DFT results

Ba3RhC3N3 (0001) (space group P63/m, no. 176) (5.7 Å slab) was studied in hybrid DFT (HSE06), where its calculated minimum direct band gap equals 0.775 eV.
The (11-20) surface of BaPdSbO6 (space group P312) (7.9 Å film) was studied in hybrid DFT (HSE06) (remark: doubtful: it includes the strain energy of another functional's geometry), where its E_surf equals 0.98 J m⁻².
The neutral V_Pt defect (site 3 of 4) in Ti2Pt9Ge (space group P4/mmm, no. 123) (24-atom supercell) was studied in DFT (r2SCAN) (remark: doubtful: the average over energy may be far from the value at the Fermi level itself, and can even change the other way), where its mean density of states in a window of roughly ±0.4 eV centred on EF equals 0.427 states/eV per atom.
Within DFT-PBEsol, the neutral V_Sn defect (5-fold site) in Sr2Rh4Sn3Bi (space group P-4m2, no. 115) (30-atom simulation cell, with respect to the elemental phases) is found to have an E_form of 3.32 eV.
MgTa2Se3S (space group Pmn21, no. 31) was studied in DFT (r2SCAN), where its enthalpy of formation equals -1.11 eV atom⁻¹.
Within r2SCAN+rVV10, the neutral Ti_Ni defect (8-fold site) in TiNi2Te3 (space group P21/m, no. 11) (24-atom supercell) is found to have a mean density of states in a window of roughly ±0.4 eV centred on EF of 0.578 states/eV per atom.
LaHfGe3 (space group P63/mmc, no. 194) was studied in PET-MAD-S 1.6 (machine-learned potential), where its cell volume per atom equals 21.8 Å³ per atom.
IrCoCuAl (space group F-43m, no. 216) was studied in hybrid DFT (HSE06) (remark: doubtful: it includes the strain energy of another functional's geometry), where its enthalpy of formation equals -0.40 eV atom⁻¹.
Within SevenNet-l3i5 (machine-learned potential), In4GaAsSb4 (100) (space group I-4m2, no. 119) (4.5 Å slab) is found to have an E_surf of 0.30 J m⁻².
The (100) surface of stannite Ag2CdGeSe4 (space group I-42m) (5.9 Å film) was studied in DFT (r2SCAN), where its E_surf equals 0.51 J m⁻².
Within DFT-PBEsol, Th2NSbO (100) (space group I-4m2, no. 119) (6.0 Å slab) is found to have a work function of 2.64 eV.
Within DFT-PBEsol, the Ge_Sb defect (4-fold site) in Sr2Ag4BiSb3 (space group P-4m2, no. 115) (substituted fraction x = 1/12) is found to have a mean density of states in a window of roughly ±0.4 eV centred on EF of 0.253 states/eV per atom.
The neutral Pd_Ti defect (site 1 of 2) in Ti2Pt3Pd3 (space group P63/mmc, no. 194) (48-atom supercell) was studied in hybrid DFT (HSE06), where its mean density of states in a window of roughly ±0.4 eV centred on EF equals 0.304 states/eV per atom.
MgPd6Ga8 (space group R-3) was studied in DFT (r2SCAN), where its mean density of states in a window of roughly ±0.4 eV centred on EF equals 0.260 states/eV per atom.
Within DFT-PBEsol, a neutral F vacancy (1-fold site) in Pb7F12Cl2 (space group P-6) (42-atom cell, from the pure elements) is found to have an E_form of 4.92 eV.
A (110) film of MnNi2Al3 (about 8 Å thick, with In for the outermost Al) was studied in DFT (r2SCAN), where its work function equals 4.19 eV.